* CaTiO3 in R-3, (10-11) surface, 17.4 Å film: LDA (remark: doubtful: it includes the strain energy of another functional's geometry) E_surf 1.23 J/m2
* BaMg2Au (001) in Cmcm, 16.8 Å thick: PBEsol+D3 (remark: doubtful: it includes the strain energy of another functional's geometry) E_surf 0.96 J/m2
* Au5In2 in C2/c: HISS computed band gap 0.00 eV
* Sr4SbTe2Cl in I4/mmm: GGA-PBEsol (remark: doubtful) mean clamped-ion dielectric constant 6.737, isotropically averaged refractive index n(λ → ∞) 2.596
* VPt4 (110) in I4/m, 13.0 Å thick: BEEF-vdW D(E) averaged from about 0.2 eV below to about 0.2 eV above E_F 1.248 states/eV per atom
* SnSi11 in Pm, neutral Si-site vacancy (VSi) (site 8 of 11), calculated in a cell of 24 atoms: GGA-PBEsol (remark: doubtful) total spin magnetic moment of the cell 0.241 μB, largest on-site spin moment 0.026 μB
* La2BiO2 in I4/mmm, F atom occupying an O lattice site (FO), 1-in-10 replacement: SevenNet-l3i5 (machine-learned potential) energy of substitution -0.48 eV
* ZnAl (110) in P4/mmm, 7.9 Å thick: SOGGA (remark: doubtful: it includes the strain energy of another functional's geometry) E_surf 1.18 J/m2
* CoPdNi2 (100) in I-4m2, 5.4 Å thick: r²SCAN net magnetic moment μ 0.99 Bohr magnetons per atom
* CrPd2Au6 (001) in C2/m, 12.1 Å thick: TM (remark: not the ground state) D(E) averaged from about 0.2 eV below to about 0.2 eV above E_F 0.511 states/eV per atom, spin polarization near the Fermi level 35.67 %, largest on-site spin moment 3.487 μB
* BaSrZn2Sn2 (11-20) in P-3m1, 6.9 Å thick: HSE06 electron work function 3.56 eV
* La7Ni16 in Fmm2, Pt atom occupying a Ni lattice site (PtNi) (6-fold site), 1-in-32 replacement: MS-PBEl D(E) averaged from about 0.4 eV below to about 0.4 eV above E_F 0.664 states/eV per atom
* Sn4P5N3 in R3: HSE06 (remark: doubtful: it includes the strain energy of another functional's geometry) SnN2–SnP2 mixing energy (Pa-3 endmembers as reference) 91.38 meV atom⁻¹
* Ca4InSb (101) in P4/mmm, 8.6 Å thick: HSE06 computed band gap 0.43 eV
* Pb4S3Se in Cmmm, neutral Se-on-S antisite (SeS) (site 2 of 2), relative to the pure elements, supercell of 32 atoms: revTPSS (remark: doubtful: it includes the strain energy of another functional's geometry) defect formation enthalpy ΔH_f -0.06 eV
* AgBGeO4 in I-4: r²SCAN conduction-band effective mass 0.40 m_e
* double perovskite NaMgLaWO6 in C2/m: DD-RSH-CAM computed largest energy gap near the Fermi level 6.010 eV, computed energy separation between the highest filled and lowest empty states 6.010 eV
* MoPd5 (10-10) in P-62m, 4.1 Å thick: N12 D(E) averaged from about 0.2 eV below to about 0.2 eV above E_F 1.757 states/eV per atom
* FePt2 (10-10) in P6_3/mmc, 14.9 Å thick: HSEsol net magnetic moment μ 1.44 Bohr magnetons per atom
* RuPd2NiGe2 (100) in P4_2/nmc, 5.5 Å thick: GGA-PBEsol E_surf 1.73 J/m2
* ZrSn3S5BrTe2 in Cm, short dopant–dopant distance: GGA-PBEsol (remark: doubtful: the reference from which the result counts may be unsound) defect pairing energy (negative when pairing is favourable) 0.094 eV
* Sb8Se3 in C2/m, neutral Sb vacancy (site 3 of 4), 44-atom cell, Se-rich: LDA (remark: doubtful: it includes the strain energy of another functional's geometry) defect formation enthalpy ΔH_f 0.73 eV
* YGaSe2 in R3m: r²SCAN bulk modulus K 39 GPa
* MgTe (100) in P4_2/mnm, 15.5 Å thick: revTPSS E_surf 0.21 J/m2